Formula & Space group & Theory & Wavelength (dip in reflectance) [nm] & Reflectance (dip in reflectance) [%] \\
\hline
Cr3FeAl2 & P4mm, #99 & r2SCAN meta-GGA & 690 & 49 \\
Sc3Ni2Ag & P4/mmm, #123 & r2SCAN meta-GGA & 570 & 33 \\
Ca2CuGa3Ge4 & P-4m2 & r2SCAN meta-GGA & 600 & 55 \\
MnFe3 & I4/mmm, #139 & r2SCAN meta-GGA & 480 & 45 \\
Sc3Pt4Al & P4/mmm, #123 & r2SCAN meta-GGA & 400 & 23 \\
TaBS & R-3m, #166 & r2SCAN+rVV10 & 500 & 35 \\
Ca2Rh3ZnAs4 & P-4m2 & r2SCAN meta-GGA & 430 & 30 \\
Ni5CuZn6 & Cmmm, #65 & r2SCAN meta-GGA & 400 & 34 \\